| Formula | Symmetry | Case | Method | Remark | Result |
|---|---|---|---|---|---|
| unmodified cobalt (0001) | - | ordered monolayer of the thiol C11H24S (R-SH → RS* + ½ H2, R = undecyl), 1-molecule cell, 4.76 molecules/nm² | r2SCAN+rVV10 on rev-vdW-DF2 geometries | not checked against measurements | energy change per molecule on reaction of the gas with the uncoated surface (negative if energy is released) -2.56 eV; substrate work function before coating 5.09 eV |
| atomic P on the Al(111) surface | - | 2.0 P atoms/nm², most stable site | rev-vdW-DF2 | - | vertical offset of P above the highest atoms of the clean substrate 1.61 angstrom; shortest d(P–Al) 2.36 angstrom; Bader charge on P -1.73 e |
| P42/nmc-phase HfO$_{2}$ whose cation sites are 3.12% Sr and whose O sites are 1.56% vacant, the vacancies compensating the dopant | - | epitaxial constraint: polar phase (001), biaxial strain -3%, orientation of lowest energy for this phase, 1 SQS, Hf$_{31}$SrO$_{63}$ | DFT (LDA) | not checked against measurements; the tetragonal cell is distorted, and is tetragonal only on average | ε$_{∞}$ (mean) 5.13 |
| amorphous In-Ga oxide (In:Ga = 1:1) | - | O atom (bonded to 3 In and 1 Ga at 1.96 to 2.21 Å), defect-free, quenched sample 3 | r2SCAN with semicore states | such values missed their lab check; a learned potential made the glass | C_Q(¹⁷O) 2.97 MHz |
| a shorted capacitor of polar (Pca21) HfO2 (001) between V-ended VN(111) electrodes | - | 8 cation planes thick, rock-salt VN strained to fit the film, abrupt single-domain model, polarization counted from cubic fluorite | PBEsol on r2SCAN+rVV10 geometries | not checked against measurements | E$_{z}$ in the film (+z along the out-of-plane polarization) 1.8 MV/cm |
| IGZO | P2/m | complex formed by Li substituting for Zn and F substituting for O (LiZn–FO), Ga and Zn ordered in rows, charge +2, spin 1, on the O site with 3 In and 1 Zn at a mean 2.12 Å, about C1 symmetry, nucleus: Ga with 5 O at 1.87 to 2.11 Å, 1.91 Å from the atom with the most spin | DD-PBE0 on HSE06 geometries | the isotropic part lacks core polarization | isotropic hf interaction constant a of ⁶⁹Ga -40.5 MHz; anisotropic part (A∥ − a$_{iso}$)/2 of the ⁶⁹Ga hyperfine interaction 0.52 MHz |
| gas-phase ion-pair formation e⁻ + SnH2(OMe)2 → SnH2(OMe)⁻ + OCH3⁺ (rearranged) + e⁻ | - | - | B2GP-PLYP-D3(BJ)//ωB97X-D3(BJ) | not checked against measurements | thermodynamic threshold energy at 0 K 8.39 eV |
| vacancy-compensated Ca-doped Pca2₁ Hf$_{0.5}$Zr$_{0.5}$O$_{2}$, Ca on 3.12% of cation sites and vacancies on 1.56% of O sites | - | (001) film, +2% epitaxial strain, one Zr$_{16}$Hf$_{15}$CaO$_{63}$ SQS supercell | r2SCAN+rVV10 | - | mean Bader charge on Ca atoms 1.59 e; mean Bader charge on Hf atoms 2.73 e; mean Bader charge on Zr atoms 2.69 e; mean Bader charge on O atoms -1.36 e |